Formula  Symmetry  Method  Result
PbBiO(PO4)  P-1  r2SCAN  average on-site force constant of Pb 86 N/m; average on-site force constant of Bi 222 N/m; average on-site force constant of P 945 N/m; average on-site force constant of O 266 N/m
ErPt2Si2  P4/nmm  r2SCAN  average on-site force constant of Er 85 N/m; average on-site force constant of Pt 174 N/m; average on-site force constant of Si 171 N/m
Sr5Cu2O8  I4/mmm  r2SCAN  average on-site force constant of Sr 123 N/m; average on-site force constant of Cu 365 N/m; average on-site force constant of O 150 N/m
GaAl2As3  Cc  r2SCAN  average on-site force constant of Ga 150 N/m; average on-site force constant of Al 162 N/m; average on-site force constant of As 178 N/m
Sr6YGa(BO3)6  R-3  r2SCAN  average on-site force constant of Sr 117 N/m; average on-site force constant of Y 242 N/m; average on-site force constant of Ga 268 N/m; average on-site force constant of B 620 N/m; average on-site force constant of O 304 N/m
Sn(PO4)F  Pnma  r2SCAN  average on-site force constant of Sn 488 N/m; average on-site force constant of P 1023 N/m; average on-site force constant of O 372 N/m; average on-site force constant of F 134 N/m
cadmium selenite (CdSeO3)  Pnma  r2SCAN  average on-site force constant of Cd 116 N/m; average on-site force constant of Se 532 N/m; average on-site force constant of O 209 N/m
AuGaS2  Cc  r2SCAN  average on-site force constant of Au 113 N/m; average on-site force constant of Ga 165 N/m; average on-site force constant of S 161 N/m
CaNiSi2  Cmcm  r2SCAN  average on-site force constant of Ca 97 N/m; average on-site force constant of Ni 151 N/m; average on-site force constant of Si 136 N/m
Mn7F16  R-3  r²SCAN+U  average on-site force constant of Mn 215 N/m; average on-site force constant of F 99 N/m
BaLaZnNbO6  P1  r2SCAN  average on-site force constant of Ba 139 N/m; average on-site force constant of La 145 N/m; average on-site force constant of Zn 118 N/m; average on-site force constant of Nb 457 N/m; average on-site force constant of O 163 N/m
ScCrS3  R-3  r2SCAN  average on-site force constant of Sc 133 N/m; average on-site force constant of Cr 175 N/m; average on-site force constant of S 131 N/m
BSeF  R3m  r²SCAN+rVV10  average on-site force constant of B 341 N/m; average on-site force constant of Se 221 N/m; average on-site force constant of F 233 N/m
Zr2Pt2AlSb  I-42d  r2SCAN  average on-site force constant of Zr 204 N/m; average on-site force constant of Pt 180 N/m; average on-site force constant of Al 118 N/m; average on-site force constant of Sb 162 N/m
LiUN2  I41/amd  r2SCAN  average on-site force constant of Li 47 N/m; average on-site force constant of U 384 N/m; average on-site force constant of N 146 N/m
ZnGa2Se2S2  C2  r2SCAN  average on-site force constant of Zn 100 N/m; average on-site force constant of Ga 172 N/m; average on-site force constant of Se 143 N/m; average on-site force constant of S 146 N/m
hexagonal titanium diboride  -  r2SCAN  average on-site force constant of Ti 305 N/m; average on-site force constant of B 307 N/m
tetragonal silver monoiodide  P4/nmm  r²SCAN+rVV10  average on-site force constant of Ag 33 N/m; average on-site force constant of I 61 N/m
MgPdF6  R-3  r2SCAN  average on-site force constant of Mg 165 N/m; average on-site force constant of Pd 794 N/m; average on-site force constant of F 161 N/m
potassium lanthanum tetraphosphate (KLaP4O12)  P2_1  r2SCAN  average on-site force constant of K 34 N/m; average on-site force constant of La 199 N/m; average on-site force constant of P 1032 N/m; average on-site force constant of O 382 N/m
CuTa2F12  P-1  r²SCAN+rVV10  average on-site force constant of Cu 228 N/m; average on-site force constant of Ta 743 N/m; average on-site force constant of F 169 N/m
C11b Ti2Pd  -  r2SCAN  average on-site force constant of Ti 155 N/m; average on-site force constant of Pd 77 N/m
C12H26Cl2N2O2  P-1  r²SCAN+rVV10  average on-site force constant of C 802 N/m; average on-site force constant of H 231 N/m; average on-site force constant of O 492 N/m; average on-site force constant of N 900 N/m; average on-site force constant of Cl 42 N/m
L21 ScNi2Sn  -  r2SCAN  average on-site force constant of Sc 142 N/m; average on-site force constant of Ni 62 N/m; average on-site force constant of Sn 153 N/m